Task: estimate the rev-vdW-DF2 result for the reaction Ru(EtCp)(dmpd)* + O* → Ru(cyclo[C(CH2CH3)CCHCHCH])(dmpd)* + OH* on Ru(10-15) precovered with 5.9 O per nm² (1.69 nm² cell, dmpd: 2,4-dimethylpentadienyl) (remark: this method missed its lab check on clean surfaces' barriers; the barrier may be far too high, as the path may not begin at the reactant's lowest pose; the layer rearranges into a higher form than its reference, and a lower one may exist; the search may have missed a lower arrangement of the layer; the clean surface was searched harder than the layer; the clean surface's cell may differ in width; it binds differently on the clean surface).
Answer: transition-state energy relative to that on the clean surface, both referenced to the gas phase 1.99 eV

Q: What does rev-vdW-DF2 give for the reaction Rh(cod)(Cp)* → Rh(Cp)* + cod* on Rh(111) precovered with 7.6 CO per nm² (1.57 nm² cell, cod: 1,5-cyclooctadiene) (remark: this method missed its lab check on clean surfaces' barriers; the barrier may be too high, as the path starts above the reactants' lowest state; DFT didn't follow the whole path; the clean surface's value is doubtful)?
A: The transition-state energy relative to that on the clean surface, both referenced to the gas phase is -0.37 eV.

Task: estimate the rev-vdW-DF2 result for the reaction Mo(PhEt)2* → Mo(cyclo[C(CHCH3)CHCHCHCHCH])(PhEt)* + H* on Mo(321) precovered with 7.8 O per nm² (1.67 nm² cell, PhEt: ethylbenzene) (remark: this method missed its lab check on clean surfaces' barriers; it binds differently on the clean surface).
Answer: transition-state energy relative to that on the clean surface, both referenced to the gas phase 3.39 eV

Task: estimate the RPBE//rev-vdW-DF2 result for the Ir(hfac)(CO)2* → Ir(CF3C(O)CC(CF3)O)(CO)2* + H* step on an iridium(111) surface precovered with 11.2 aluminum atoms per nm² (1.61 nm² cell, hfac: hexafluoroacetylacetonate) (remark: the surface itself rearranges; the layer rearranges into a higher form than its reference, and a lower one may exist; the search may have missed a lower arrangement of the layer; only an estimate, as no saddle converged; it binds differently on the clean surface; further bonds break past the saddle).
Answer: transition-state energy relative to that on the clean surface, both referenced to the gas phase -1.92 eV

Q: What does optB88-vdW//rev-vdW-DF2 give for Co(CH2CHCH2)(CO)3* → Co(CH2CHCH2)(CO)2* + CO* on CoSi2(111) with Si termination and a CH3 precoverage of 5.4 per nm² (1.49 nm² of surface per periodic cell) (remark: the same calculation in rev-vdW-DF2 missed its lab check on clean surfaces' barriers; the surface itself rearranges; only an estimate, as no saddle converged; it binds differently on the clean surface)?
A: The transition-state energy relative to that on the clean surface, both referenced to the gas phase is -0.47 eV.